{"compound": "trigonal MoZnInF6", "space_group": "No. 149", "system": "neutral Cu_i center, 27-atom cell", "method": "DFT-PBEsol", "displacement d_max of the most displaced host atom [Å]": 0.368}
{"compound": "Ba2Ru3O10", "space_group": "P-1", "system": "neutral H interstitial, 30-atom cell", "method": "DFT (r2SCAN)", "displacement d_max of the most displaced host atom [Å]": 0.227}